First-principles data

Within DFT-r2SCAN, TiNiSi-type PtTiGe(001) (7.5 Å film) is found to have a work function of 4.40 eV. Within DFT-PBEsol, the (001) surface of CoGa2 (space group Cmcm) (12.1 Å film) is found to have a work function of 4.32 eV. NiLa₂N₂ (space group I4/mmm) was studied in optB88-vdW, where its density of states within about 0.4 eV of the Fermi energy equals 0.420 states/eV per atom. Within HISS, MoCoGa (space group F-43m) is found to have an effective mass of electrons of 0.09 m_e.